Simulation summary

Within DFT-HSE06, the C-Sn pair (C_O–Sn_In) in bixbyite indium(III) oxide (Ia-3) (charge 0, spin 1/2, on the In site with 6 O at a mean 2.18 Å, about C1 symmetry, nucleus: In with 5 O at 2.12 to 2.29 Å and 1 C at 2.40 Å, 2.4 Å from the atom with the most spin) (remark: the isotropic part lacks core polarization) is found to have a ¹¹⁵In isotropic hyperfine constant of 437 MHz and a b(¹¹⁵In) (A∥ = a + 2b) of 44.2 MHz.